DFT results

compound & case & method & In-As Wiberg bond order (bond to the leaving group) & intrinsic atomic orbital charge on the central In [e] & intrinsic atomic orbital charge on the leaving As [e] \\
\hline
the third transition state in the aqueous cleavage of the In-As bond of In(OH)2(H2O)-AsH2 (a cluster model of InAs) by HF & no further explicit waters, etchant at 1 mol/L, a path on which the metal first binds the new group; at this point: In-As breaks & ωB97M-V/SMD//B3LYP-D4 & 0.12 & 1.65 & 0.15 \\